DFT results

ordered KMg₂BiTe₀.₅Se₀.₅ (#4) | hybrid DFT (HSE06) | calculated band-gap energy 1.8 eV
Ca₂YCu₂Si₂S (#194) | DFT (r2SCAN) | calculated band-gap energy 0.0 eV